First-principles data

At the r²SCAN level, ZrVB2O6 (R-3) shows a heat of formation of -2.86 eV/atom.

At the r²SCAN level, Ru5WTi2B2 (P4/mbm) shows a heat of formation of -0.55 eV/atom.